Zr2SeTe3 (P-3m1), sheet, 1 layer | rVV10 | vacuum work function 5.04 eV
ScZr8 (P6/mmm, No. 191), (10-10) surface, film 22.3 angstroms in thickness | r2SCAN+SOC | vacuum work function 4.20 eV
Zr4AgZn (P4/mmm, No. 123), (110) surface, film 6.9 angstroms in thickness | r2SCAN+D3(BJ)-ATM | vacuum work function 4.02 eV
Cu2In (Cmcm), (001) surface, 6.4 Å film | r2SCAN+D4 | vacuum work function 4.44 eV